Computed values

Within PBEsol, a K_{Mg}^0 center in RbKMg2F6 (P4/mmm) (30-site supercell) is found to have a computed widest gap in the density of states around E_F of 7.380 eV and a computed occupied-unoccupied gap of 0.000 eV.
An As_{In}^0 center in In2AlPAs2 (Cm) (30-site supercell) was studied in PBEsol, where its computed widest gap in the density of states around E_F equals 0.525 eV and its computed occupied-unoccupied gap equals 0.525 eV.